low-density a-InGaZnO4 (ρ = 5.24 g/cm³), In atom (bonded to 6 O; 3.39 Å from the defect) at interstitial H (charge +1; as a hydroxyl; nearest metals Ga at 2.4 Å, Zn at 2.4 Å, In at 3.1 Å, Ga at 3.3 Å and Ga at 3.3 Å) / HSE06 on r2SCAN geometries (remark: such values missed their lab check, which had only other elements; a learned potential made the glass) / quadrupole coupling C_Q of ¹¹⁵In: 195 MHz